{"formula": "Pb₃SnLa₄O₄", "sg": "I4mm, #107", "xc": "PBEsol", "formation enthalpy [eV atom⁻¹]": -2.2}
{"formula": "V2SiSb3", "sg": "P-4m2", "xc": "SevenNet-l3i5 (machine-learned potential)", "Hill-averaged shear modulus G_H [GPa]": 45.70, "aggregate Young's modulus Y (VRH) [GPa]": 121.5, "C11 [GPa]": 151.6, "C12 [GPa]": 124.4, "C13 [GPa]": 66.51, "C33 [GPa]": 253.0}